Simulation summary

1. SH/H-terminated Ge(100)-(2×1) (one of each per dimer, all SH on the same side of the dimer row), In atom (in C2H6In; bonded to 2 C, and to 2 S of the surface) of the adsorbed product of the step S-H* + InMe3 → S-InMe2* + CH4, coverage = 0.78/nm2: r2SCAN+rVV10 (remark: the product may have lower forms) shortest bond length In-C 2.15 Å, longest bond length In-C 2.16 Å, shortest bond length In-S (to the surface) 2.51 Å, longest bond length In-S (to the surface) 2.78 Å, height above the adsorbate-free surface's top heavy atom 1.3 Å